{"compound": "Mg4GeSiO8", "space_group": "Ima2", "system": "Ag substituting for Mg (site 1 of 4), 1 in 8", "method": "MACE-MPA-0 (machine-learned potential)", "substitution energy E_sub [eV]": 6.28}
{"compound": "wurtzite lithium bromide", "space_group": "No. 186", "system": "Ag at the Li position, 1 in 18", "method": "PET-OMAD-S (machine-learned potential)", "substitution energy E_sub [eV]": 2.58}
{"compound": "Hg3Zn3S4Se2", "space_group": "No. 156", "system": "Cl at the Se position (next to 4 Hg), 1 in 6", "method": "DFT-PBEsol", "substitution energy E_sub [eV]": -0.15}
{"compound": "ordered Ge0.1Si0.9", "space_group": "No. 160", "system": "P at the Si position (site 4 of 9), 1 in 27", "method": "PET-OMAD-S (machine-learned potential)", "substitution energy E_sub [eV]": 0.20}
{"compound": "Pt3CuAl8", "space_group": "Cmmm", "system": "Sn substituting for Al (next to 4 Pt), 1 in 16", "method": "PET-OMAD-S (machine-learned potential)", "substitution energy E_sub [eV]": 0.72}
{"compound": "BaFe2PAs", "space_group": "No. 107", "system": "Cs at the Ba position, 1 in 5", "method": "DFT-PBEsol", "substitution energy E_sub [eV]": 1.84}
{"compound": "Pb3Sn2S5", "space_group": "C2/m", "system": "Se substituting for S (site 1 of 3), 1 in 15", "method": "MS2", "remark": "doubtful: it includes the strain energy of another functional's geometry", "substitution energy E_sub [eV]": -0.16}
{"compound": "Ba2ZrTiO6", "space_group": "P4mm", "system": "Ta substituting for Ti, 1 in 4", "method": "DFT-PBEsol", "substitution energy E_sub [eV]": 0.87}
{"compound": "rock-salt silver chloride", "space_group": "No. 225", "system": "Li at the Ag position, 1 in 16", "method": "PBEsol+D3(BJ)", "substitution energy E_sub [eV]": -3.00}
{"compound": "lanthanum hexaboride", "space_group": "No. 221", "system": "Y at the La position, 1 in 8", "method": "DFT-PBEsol", "substitution energy E_sub [eV]": 1.17}
{"compound": "calcium nitride chloride", "space_group": "No. 166", "system": "O at the N position, 1 in 7", "method": "DFT-r2SCAN", "substitution energy E_sub [eV]": -2.39}
{"compound": "ordered Ge0.2Si0.8", "space_group": "No. 8", "system": "P at the Si position (site 6 of 8), 1 in 24", "method": "DFT (LDA)", "remark": "doubtful: it includes the strain energy of another functional's geometry", "substitution energy E_sub [eV]": 0.22}